LiC₂HO₂ (space group P1̄), (110) slab, 8.9-Å-thick slab
functional: DFT (LDA)
remark: doubtful: it includes the strain energy of another functional's geometry
specific surface energy: 0.2 J/m2

Ti4Co (space group I4/m), (100) surface, 7.0 Å film
functional: BLYP
remark: doubtful: it includes the strain energy of another functional's geometry
specific surface energy: 1.4 J/m2

Zn₂MgSrF₈ (space group Cmmm), (010) slab, 3.5-Å-thick slab
functional: vdW-DF3-opt1
remark: doubtful: it includes the strain energy of another functional's geometry
specific surface energy: 0.7 J/m2

Ga₄V₂Hf (space group I4/mmm), (101) slab, 8.0-Å-thick slab
functional: vdW-DF3-opt1
remark: doubtful: it includes the strain energy of another functional's geometry
specific surface energy: 1.7 J/m2

PdSn (space group P63/mmc), (10-10) surface, 3.5 Å film
functional: DFT-PBEsol
specific surface energy: 1.0 J/m2

ordered Ga₀.₇₅Al₀.₂₅P₀.₂₅As₀.₇₅ (space group P3m1), (112̄0) slab, 9.9-Å-thick slab
functional: r2SCAN+D4
specific surface energy: 0.8 J/m2

CuNi₂Zr (space group I4/mmm), (100) slab, 3.8-Å-thick slab
functional: DFT (LDA)
remark: doubtful: it includes the strain energy of another functional's geometry
specific surface energy: 2.3 J/m2

InPtMg (space group I4mm), (100) slab, 12.1-Å-thick slab
functional: DFT (LDA)
remark: doubtful: it includes the strain energy of another functional's geometry
specific surface energy: 1.4 J/m2

cobalt pyrovanadate (space group C2/m), (010) slab, 8.5-Å-thick slab
functional: DFT-PBEsol
specific surface energy: 0.5 J/m2

bcc tantalum, (311) slab, 4.5-Å-thick slab
functional: hybrid DFT (HSE06)
remark: doubtful: it includes the strain energy of another functional's geometry
specific surface energy: 2.9 J/m2
experiment: Ta (bcc, Im-3m): mean surface energy 2.8 J/m²

CrVTaC₂ (space group R3m), (112̄0) slab, 7.4-Å-thick slab
functional: DFT (r2SCAN)
remark: doubtful
specific surface energy: 3.0 J/m2

CdNa₂STe (space group P3m1), (112̄0) slab, 4.6-Å-thick slab
functional: DFT (LDA)
remark: doubtful: it includes the strain energy of another functional's geometry
specific surface energy: 0.4 J/m2

ordered Ni₂Ge₀.₅Si₀.₅ (space group Pmn2₁), (100) slab, 7.5-Å-thick slab
functional: DFT-PBEsol
specific surface energy: 2.0 J/m2

CrMo₈W₂ (space group C2/m), (001) slab, 13.4-Å-thick slab
functional: DFT-PBEsol
specific surface energy: 3.8 J/m2

AlCrTi₄N₂ (space group P6̄m2), (112̄0) slab, 7.3-Å-thick slab
functional: PET-OMat-S (machine-learned potential)
specific surface energy: 2.0 J/m2

Al₂InP₂As (space group Cm), (010) slab, 4.0-Å-thick slab
functional: hybrid DFT (HSE06)
specific surface energy: 0.6 J/m2

KCs₂I₃ (space group P3̄m1), (112̄0) slab, 10.5-Å-thick slab
functional: HSE12
remark: doubtful: it includes the strain energy of another functional's geometry
specific surface energy: 0.1 J/m2

TlCs₂Cl₅ (space group I4mm), (100) slab, 19.3-Å-thick slab
functional: hybrid DFT (HSE06)
specific surface energy: 0.1 J/m2

zirconium disilicide (space group Cmcm), (100) slab, 7.3-Å-thick slab
functional: DFT (r2SCAN)
specific surface energy: 2.0 J/m2

MoTi₅ (space group P1̄), (110) slab, 5.3-Å-thick slab
functional: HSEsol
remark: doubtful: it includes the strain energy of another functional's geometry
specific surface energy: 2.5 J/m2

W5Mo (space group C2/m), (100) surface, 18.9 Å film
functional: EAM (force field)
specific surface energy: 3.1 J/m2

Ag₈Pd (space group I4/mmm), (110) slab, 12.1-Å-thick slab
functional: DFT (r2SCAN)
specific surface energy: 1.0 J/m2

SnPd₂BaSb (space group P4/nmm), (100) slab, 7.0-Å-thick slab
functional: PET-MAD-S 1.6 (machine-learned potential)
specific surface energy: 0.8 J/m2

Sn₃CuNi₃ (space group Cm), (010) slab, 6.1-Å-thick slab
functional: DFT (LDA)
remark: doubtful: it includes the strain energy of another functional's geometry
specific surface energy: 1.3 J/m2